ordered Mo₀.₅W₀.₅Te₂, freestanding sheet
functional: HSE06@PBE
conduction band minimum below the vacuum level: 3.20 eV

SnSb₂Te₄, freestanding sheet
functional: r2SCAN
conduction band minimum below the vacuum level: 4.24 eV